Simulation summary

1. a-SiO2 with 4.1 surface OH sites per nm², band of the bend of OH bonded to Si (mixed with the motion of the slab's own bonds; the higher in wavenumber of 2 such; one mode per cell) at the reacting site before the step O-H* + SiPh(OMe)3 → O-SiPh(OMe)2* + MeOH, 1.5 nm² supercell: rev-vdW-DF2 (remark: not checked against measurements; one small patch, and a learned potential made the glass; less sure, as it couples to atoms that were held) IIR per cell (E ⊥ surface) 87 km/mol